Calculated properties

## ruthenium metal (P6$_3$/mmc), ordered substitutional alloy with Ti occupying 1/16 of the Ru sites, Ru$_{15}$Ti (P$\bar{6}$m2), uncharged cell, stretched in the [0001] direction with all other strains free to relax
GGA-PBEsol results
σ$_{true}$ (tension, ε = 12.5%): 39.1 GPa
σ$_{true}$ (tension, ε = 15%): 38.3 GPa

## cuprous iodide (F$\bar{4}$3m), under uniaxial tension along [100], all other stress components relaxed
r²SCAN results
remark: past the first instability in r2SCAN
σ$_{true}$ (tension, ε = 30%): 9.84 GPa
σ$_{true}$ (tension, ε = 32.5%): 10.6 GPa
σ$_{true}$ (tension, ε = 35%): 11.2 GPa
σ$_{true}$ (tension, ε = 37.5%): 11.9 GPa
σ$_{true}$ (tension, ε = 40%): 12.4 GPa
σ$_{true}$ (tension, ε = 42.5%): 12.9 GPa

## osmium (P6$_3$/mmc), under uniaxial tension along [10$\bar{1}$0], all other stress components relaxed
GGA-PBEsol results
remark: past the first instability in r2SCAN
σ$_{true}$ (tension, ε = 15%): 53.8 GPa
σ$_{true}$ (tension, ε = 17.5%): 54.0 GPa
σ$_{true}$ (tension, ε = 20%): 52.3 GPa

## scandium trialuminide (Pm$\bar{3}$m), L1_2 structure, at 2 GPa hydrostatic tension, uniaxial tension along [111], other stresses relaxed, stress and strain measured from the hydrostatically stretched state
RPBE results
σ$_{true}$ (tension, ε = 30%): 11.3 GPa
σ$_{true}$ (tension, ε = 32.5%): 11.1 GPa